DFT results

* NaLiLa2Hf4O12 (P1): WC (remark: doubtful: it includes the strain energy of another functional's geometry) enthalpy of formation -3.35 eV per atom